ZrSn2Se6 in P-3m1, neutral Sn-on-Zr antisite, 36-atom cell, from the pure elements; rVV10; formation energy E_f: 3.42 eV
ZnCd₄S₂Te₃ in #8; DFT-PBEsol (remark: doubtful: the gap is so narrow that the bands may be inverted); hole effective mass (harmonic mean over directions): 0.407 m₀
Ba₅In₂Sn in #69, substitutional antimony on the tin site (SbSn), 1 in 4; r²SCAN+SOC (remark: doubtful: it includes the strain energy of another functional's geometry); energy of substitution: -1.18 eV
gamma-CuTi-type TiAg, substitutional zirconium on the titanium site (ZrTi), 1 in 16; DFT-r2SCAN; electronic density of states near the Fermi level (within about 0.4 eV): 0.520 states/eV per atom
Ti2ZnAl in P4/mmm, (110) surface, 3.9 Å film; DFT-HSE06; electronic density of states near the Fermi level (within about 0.2 eV): 1.077 states/eV per atom
BaSr₂Sc₂O₆ in #139; SevenNet-l3i5 (machine-learned potential); enthalpy of formation: -3.06 eV/atom
SrRh₂B₂N in #139, neutral vacancy on the boron sublattice (VB), 30-atom cell; DFT-r2SCAN; average nearest-neighbor outward relaxation at the defect site: 0.174 Å; largest displacement magnitude among host-lattice atoms: 0.174 Å
GaAl₇As₄Sb₄ in #160, neutral vacancy on the antimony sublattice (VSb) (site 2 of 4), 48-atom cell, from the pure elements; SevenNet-0 (machine-learned potential); formation energy E_f: 1.62 eV